{"formula": "RuMgLa", "sg": "Cmce, no. 64", "xc": "r2SCAN meta-GGA", "modulus of elasticity in shear [GPa]": 24, "Young's modulus [GPa]": 62}
{"formula": "(201)-oriented FeV2B2 surface", "sg": "P4/mbm, no. 127", "xc": "r2SCAN meta-GGA", "remark": "on (201), with the saddle 0.29 eV below the gas", "r2SCAN H2O(g) dissociative chemisorption barrier [eV]": 0.00}
{"formula": "Mn13Cu11O32", "sg": "R32, no. 155", "xc": "r²SCAN+U", "volume [Å3/atom]": 10.3}
{"formula": "ordered NiSn0.75Si0.25", "sg": "P21/m, no. 11", "xc": "r2SCAN meta-GGA", "calculated density [g/cm³]": 8.29, "ΔE vs. competing phases [meV per atom]": 115, "atomisation energy per atom [eV/atom]": 4.32, "density of states at the Fermi level [per eV per atom]": 0.27}
{"formula": "Nb15IrS32", "sg": "P1, no. 1", "xc": "r2SCAN meta-GGA", "remark": "the magnetic order is undecided", "maximum local magnetic moment [μ_B]": 0.25, "μ_0M [T]": 0.00, "modulus of the electron spin polarization P(E_F) [%]": 0.00}
{"formula": "Hg8Cd7WTe8S8", "sg": "P1", "xc": "r²SCAN+rVV10", "volume [Å3/atom]": 29.7}
{"formula": "InNaTe2", "sg": "I4/mcm, no. 140", "xc": "r²SCANh", "calculated minimum direct band gap [eV]": 1.70, "calculated SOC-corrected band gap [eV]": 1.44, "calculated density [g/cm³]": 5.14, "ΔE vs. competing phases [meV per atom]": 10}
{"formula": "Pb2Rb2Te3", "sg": "Pnma, no. 62", "xc": "r²SCAN+rVV10", "calculated density [g/cm³]": 5.75, "ΔE vs. competing phases [meV per atom]": 25, "atomisation energy per atom [eV/atom]": 2.98}
{"formula": "(231)-oriented Rh4Ti surface", "sg": "I4/m, no. 87", "xc": "r2SCAN meta-GGA", "work function φ [eV]": 4.43}
{"formula": "Al2CS", "sg": "P-3m1, no. 164", "xc": "r²SCAN+rVV10", "calculated density [g/cm³]": 2.64, "ΔE vs. competing phases [meV per atom]": -28, "atomisation energy per atom [eV/atom]": 5.30}
{"formula": "Al4BaSe7", "sg": "Pc, no. 7", "xc": "DFT (PBEsol)", "formation energy per atom [eV/atom]": -1.07}
{"formula": "Bi4As2Se3", "sg": "P-3m1, no. 164", "xc": "rev-vdW-DF2", "net magnetic moment μ [Bohr magnetons per atom]": 0.00}